Task: estimate the PBEsol+D3(BJ) result for Al3NSb2 in P3m1, no. 156 (-3.6% biaxial strain in the (0001) plane) (remark: doubtful).
Answer: density of states at the Fermi level 0.418 states/eV per atom

Task: estimate the PBE result for Sn3C3Si2 in P3m1, no. 156.
Answer: density of states at the Fermi level 0.192 states/eV per atom